DFT results

optPBE-vdW predicts that ordered Sn0.25Ge0.75 [R3m] has a N(E) within ~0.2 eV of E_F of 0.060 states/eV per atom. r²SCAN predicts that Al3 Co1 Cu2 Li1 Sc1 Ta1 [Pm] has a density of 6.135 g/cm3, an average nearest-neighbor distance ⟨d_NN⟩ of 2.474 angstrom, a length of lattice vector a of 6.237 angstrom, a b-axis lattice constant of 3.839 angstrom, a lattice parameter c of 6.342 angstrom and an angle β between the conventional lattice vectors a and c of 117.0 °. LDA predicts that Mo1 Si4 Ti3 [Pm] ((001) plane strained biaxially by -1.5%) has a N(E) within ~0.2 eV of E_F of 0.582 states/eV per atom. HSE predicts that Ni2 Rh1 W1 [P4/mmm] has a formation energy from the elements of 0.07 eV/atom. PET-OMAD-S (machine-learned potential) gives Co4P4Se3S [R3] (+1% biaxial strain in the (11-20) plane) a strain energy of 2.747 meV/atom and a mean in-plane stress (negative in compression) of 3.150 GPa. HSE gives Mo1 Nb7 [I4/mmm] a N(E) within ~0.2 eV of E_F of 1.015 states/eV per atom, a single-crystal elastic constant C13 of 146.8 GPa and a single-crystal elastic constant C33 of 288.2 GPa. mBEEF gives Co1 Mn1 Zn2 [I4/mmm] (at 9 gigapascals) a N(E) within ~0.2 eV of E_F of 0.268 states/eV per atom, a mean Fermi speed of 7.026 10⁵ m/s, a near-E_F spin polarization of -13.45 % and a largest on-site spin moment of 3.542 μB. GGA-PBEsol gives Al1 La2 Mn1 O6 [P4/mmm] a calculated bandgap of 0.00 eV. MS1 predicts that Co1 Ir9 Ru2 [P4/mmm] has a N(E) within ~0.4 eV of E_F of 0.878 states/eV per atom and a near-E_F spin polarization of 2.81 %. PET-MAD-S 1.6 (machine-learned potential) gives Hf2TiSiO8 [P2/m] (at 3 GPa) an atomic volume of 10.7 Å³/atom. GGA-PBEsol gives MnRu [Imma] a magnetization M of 1.28 Bohr magnetons per atom. r²SCAN predicts that Al3 N1 P2 [P3m1] (with the lattice vectors of Ga3NP2) (remark: doubtful: the result may have an error that comes from the set-up or the analysis) has an average first-shell bond length around the Al site of 2.221 angstrom. MS-B86bl predicts that Al6 Mo1 O12 [R-3] has a calculated bandgap of 2.77 eV. GGA-PBEsol predicts that C4 Sn3 [C2/m] has a calculated bandgap of 0.00 eV. When NbS2 (phase not stated) is measured, the formation enthalpy is -356 kJ/mol (298.15 K). MACE-MPA-0 (machine-learned potential) gives NbS2 [P-6m2] (remark: doubtful: it includes the strain energy of another functional's geometry) a formation energy from the elements of -1.02 eV/atom. B1WC gives Be1 Na2 P2 Pb1 [P3m1] a calculated bandgap of 1.05 eV.